First-principles data

r²SCAN gives Ca2CuGe6 (calcium copper germanide) in Amm2, no. 38 a mean Bader basin volume (Ca) of 13.8 Å³, a mean Bader basin volume (Cu) of 15.4 Å³ and a mean Bader basin volume (Ge) of 23.4 Å³.